DFT results

Task: estimate the SevenNet-0 (machine-learned potential) result for trigonal Ti<sub>2</sub>ScCaBa<sub>2</sub>O<sub>9</sub> [P-3m1, #164].
Answer: bulk modulus B 143 GPa

Q: What does HSE give for the (010) surface plane of monoclinic Al<sub>2</sub>O<sub>3</sub> [C2/c, #15] (8.6 Å film)?
A: The theoretical VBM–CBM gap is 5.23 eV.
When bulk Al2O3 (hR10, R-3c) is measured, the band gap is 8.7 eV (ceramic, >99% purity).